Simulation summary

Crystal	Symmetry	Case	Theory	Remark	E<sub>form</sub> [eV]
tetragonal antiperovskite Li<sub>2</sub>HOCl	-	neutral missing Cl atom (v<sub>Cl</sub>), 40-atom host supercell, chemical potentials taken from the elemental phases	rVV10	-	4.91
ordered Mg<sub>0.8</sub>Zn<sub>0.2</sub>Cu	P4/mmm	neutral missing Mg atom (v<sub>Mg</sub>) (8-fold site), 40-atom host supercell, chemical potentials taken from the elemental phases	SOGGA	doubtful: it includes the strain energy of another functional's geometry	1.71
Zn4SSe2Te	I-4	neutral Zn-on-S antisite, 32-atom cell, from the pure elements	DFT-r2SCAN	-	4.70
MgIr<sub>4</sub>NiGa<sub>2</sub>	P4/mmm	neutral antisite Ir on the Ni sublattice (Ir<sub>Ni</sub>), 32-atom host supercell, chemical potentials taken from the elemental phases	MACE-MPA-0 (machine-learned potential)	-	1.03
Ti<sub>4</sub>SnC<sub>2</sub>Se	P-6m2	neutral antisite Ti on the Sn sublattice (Ti<sub>Sn</sub>), 32-atom host supercell, chemical potentials taken from the elemental phases	DFT-PBEsol	-	1.60
YSc<sub>4</sub>CuS<sub>8</sub>	R3m	neutral missing S atom (v<sub>S</sub>) (next to 4 Sc), 28-atom host supercell, chemical potentials taken from the elemental phases	DFT-r2SCAN	-	4.91
MgTi4N5	Immm	neutral N vacancy (site 2 of 3), 50-atom cell, from the pure elements	PET-OMAD-S (machine-learned potential)	-	3.13
InAl<sub>3</sub>As<sub>3</sub>Sb	P1	neutral antisite Sb on the Al sublattice (Sb<sub>Al</sub>) (next to 2 As and 2 Sb), 32-atom host supercell, chemical potentials taken from the elemental phases	DFT-r2SCAN	-	2.58
ordered Ge<sub>0.875</sub>Si<sub>0.125</sub>	Pm	neutral missing Ge atom (v<sub>Ge</sub>) (site 1 of 14), silicon-rich, 32 atoms/cell	DFT-PBEsol	doubtful	2.61
Y<sub>8</sub>P<sub>3</sub>Se<sub>4</sub>S	R-3m	neutral Se self-interstitial (Se<sub>i</sub>), 32-atom host supercell, chemical potentials taken from the elemental phases	PET-OMat-S (machine-learned potential)	-	2.69
Nb<sub>2</sub>Sn	I4/mmm	neutral missing Sn atom (v<sub>Sn</sub>), niobium-rich, 27 atoms/cell	DFT-HSE06	doubtful: it includes the strain energy of another functional's geometry	3.30
SrAuAl<sub>4</sub>Ge<sub>2</sub>	R-3m	neutral missing Sr atom (v<sub>Sr</sub>), 32-atom host supercell, chemical potentials taken from the elemental phases	MACE-MPA-0 (machine-learned potential)	-	2.59
Mg<sub>7</sub>In<sub>4</sub>Sn	P-3m1	neutral antisite Mg on the In sublattice (Mg<sub>In</sub>) (site 1 of 2), 48-atom host supercell, chemical potentials taken from the elemental phases	mBEEF	doubtful: it includes the strain energy of another functional's geometry	0.22
Ti8AlC4	C2/m	neutral C interstitial, 26-atom cell, from the pure elements	r2SCAN+D3(BJ)	doubtful: it includes the strain energy of another functional's geometry	-1.01
Sc2In2GaN5	Immm	neutral N vacancy (next to 4 In and 2 Sc), 30-atom cell, from the pure elements	DFT-HSE06	doubtful: it includes the strain energy of another functional's geometry	2.65
MgZn7S4Se4	P1	neutral Se interstitial, 32-atom cell, from the pure elements	DFT (LDA)	doubtful: it includes the strain energy of another functional's geometry	1.65
In<sub>4</sub>Ga<sub>3</sub>AlAs<sub>8</sub>	Pm	neutral missing As atom (v<sub>As</sub>) (site 7 of 8), 32-atom host supercell, chemical potentials taken from the elemental phases	DFT-PBEsol	-	2.50
W<sub>3</sub>MoGe<sub>4</sub>Si<sub>4</sub>	P4mm	neutral missing Ge atom (v<sub>Ge</sub>) (next to 1 Mo, 5 Si and 4 W), 48-atom host supercell, chemical potentials taken from the elemental phases	DFT-PBEsol	-	1.92
Ti<sub>4</sub>V<sub>2</sub>C<sub>3</sub>N<sub>3</sub>	P3m1	neutral antisite C on the N sublattice (C<sub>N</sub>) (site 3 of 3), 48-atom host supercell, chemical potentials taken from the elemental phases	DFT-PBEsol	-	1.56
MgZn<sub>5</sub>SeTe<sub>5</sub>	P3m1	neutral Mg self-interstitial (Mg<sub>i</sub>), 36-atom host supercell, chemical potentials taken from the elemental phases	PET-OMat-S (machine-learned potential)	-	1.88
NbW<sub>2</sub>MoS<sub>8</sub>	Pmm2	neutral missing W atom (v<sub>W</sub>) (site 1 of 2), 24-atom host supercell, chemical potentials taken from the elemental phases	MACE-MPA-0 (machine-learned potential)	doubtful: it includes the strain energy of another functional's geometry	4.42
Zr<sub>3</sub>NbGa<sub>2</sub>C<sub>2</sub>	P3m1	neutral missing Ga atom (v<sub>Ga</sub>) (next to 6 Ga, 3 Nb and 3 Zr), 32-atom host supercell, chemical potentials taken from the elemental phases	BLYP	doubtful: it includes the strain energy of another functional's geometry	2.14
InGa<sub>4</sub>AlSb<sub>6</sub>	Pm	neutral antisite Al on the Sb sublattice (Al<sub>Sb</sub>) (site 5 of 6), 24-atom host supercell, chemical potentials taken from the elemental phases	SCAN+rVV10	doubtful: it includes the strain energy of another functional's geometry	1.38
Ge<sub>5</sub>Si<sub>4</sub>C	Imm2	neutral missing Si atom (v<sub>Si</sub>) (site 2 of 4), 50-atom host supercell, chemical potentials taken from the elemental phases	DFT-HSE06	doubtful: it includes the strain energy of another functional's geometry	2.87